We ran r²SCAN on Sc2Pt4AlGe (space group Amm2, #38) and found that its electric field gradient Vzz at Al is -1.37 ×10²¹ V/m², its electric field gradient asymmetry η at the aluminum nucleus is 0.39, its Al NQCC (absolute value) is 4.85 MHz, its frequency of the uppermost Al NQR line is 1.42 MHz, its electric field gradient Vzz at Ge is 6.63 ×10²¹ V/m² and its electric field gradient asymmetry η at the germanium nucleus is 0.36.
When EuCu2Si2 (space group I4/mmm, #139) is calculated with r²SCAN, the electric field gradient Vzz at Eu is 2.60 ×10²¹ V/m², the electric field gradient asymmetry η at the europium nucleus is 0.07, the Eu NQCC (absolute value) is 56.8 MHz, the frequency of the uppermost Eu NQR line is 17.0 MHz, the electric field gradient Vzz at Cu is -1.00 ×10²¹ V/m² and the electric field gradient asymmetry η at the copper nucleus is 0.08.
When TaVRu2Sb2 (space group Pm, #6) is calculated with r²SCAN, the electron effective mass perpendicular to the ab plane is 0.48 m₀, the me* along b is 0.59 m₀ and the electron effective mass along [100] is 0.61 m₀.
We ran r²SCAN on cubic Laves phase NpFe2 and found that its Fe–Fe nearest-neighbor distance is 2.56 Å and its distance between the nearest neptunium and iron atoms is 3.00 Å.
When V3O3(PO4)2 (space group P2_1/c, #14) is calculated with r2SCAN+U, the average V Bader charge is 2.26 e, the average P Bader charge is 3.90 e and the average O Bader charge is -1.33 e.
We ran r²SCAN on double perovskite Sr2CaIrO6 and found that its energy above the ground-state hull is 0.0 meV/atom, its cohesion energy is 5.35 eV atom⁻¹, its density is 6.07 g cm⁻³ and its heat of formation with spin-orbit effects included is -2.375 eV atom⁻¹.
When Lu3Mg2VS8 (space group R-3m, #166) is calculated with r²SCAN, the separation of the two highest valence bands in the VBM spin channel is 0.05 eV.
When La2ZnTiO6 (space group P21/c) is calculated with r2SCAN shifted to the HSE06 gap, the refractive index n (λ → ∞) is 2.16, the electronic dielectric constant is 4.65, the optical constant n at 589 nm is 2.21, the Δn(λ → ∞) is 0.025, the optical anisotropy Δn (589 nm) is 0.026 and the Abbe coefficient is 31.